Simulation summary

Crystal & Symmetry & Method & Remark & Enthalpy of mixing ΔH$_{mix}$ from the Pm end members In$_{3}$Ga$_{5}$C$_{6}$ and Tl$_{5}$In$_{3}$C$_{6}$ [meV per atom] \\
\hline
TlIn3Ga4C6 & Pm & OFR2 & doubtful: it includes the strain energy of another functional's geometry & 20.93 \\